[HSE06] wurtzite AlN, Si_Al-Nᵢ associate, charge -1, spin 1/2, about C1 symmetry, nucleus: N with 1 N at 1.47 Å, 1 Si at 1.71 Å and 3 Al at 2.00 to 2.22 Å, part of the defect, 1.71 Å from the atom with the most spin (remark: this charge is never the stable one): ¹⁴N Fermi contact hyperfine constant = 0.23 MHz, axial part b of the ¹⁴N hyperfine interaction (A∥ = a_iso + 2b) = 0.14 MHz, CQ(¹⁴N) = 5.47 MHz, electric field gradient asymmetry parameter = 0.13, Voronoi spin population of the atom = -0.001 electrons, atomic p spin population ρp (PAW sphere) = -0.001 electrons
[DD-PBE0 on HSE06 geometries] hexagonal GaN, Fe_Ga-Sc_Ga associate, charge +1, spin 2, about C1 symmetry, nucleus: N with 1 Fe at 1.94 Å and 3 Ga at 1.96 to 1.97 Å, 1.94 Å from the atom with the most spin, mean of 2 alike: ¹⁴N Fermi contact hyperfine constant = 6.95 MHz, axial part b of the ¹⁴N hyperfine interaction (A∥ = a_iso + 2b) = 1.61 MHz, CQ(¹⁴N) = -0.77 MHz, Voronoi spin population of the atom = 0.173 electrons